Computed values

We ran r2SCAN on neutral V_Ca (site 3 of 6) in monoclinic SrCa3Zn (No. 8) (30-atom cell, from the pure elements) and found that its formation energy is 1.1 eV.
We ran r2SCAN on hexagonal MnGe(10-10) surface (No. 191) (7.2 Å film) and found that its magnetic moment per atom is 1.5 μ_B/atom.
We ran LDA on N_C in tetragonal CsCuC2 (No. 131) (1 in 16) (remark: doubtful) and found that its net magnetic moment of the simulation cell (spin only) is 0.002 μ_B and its largest local spin magnetic moment μ_spin is 0.000 μ_B.
We ran PBEsol on orthorhombic Pb2SeTe(100) surface (No. 31) (11.1 Å film) and found that its surface energy σ is 0.4 J/m^2.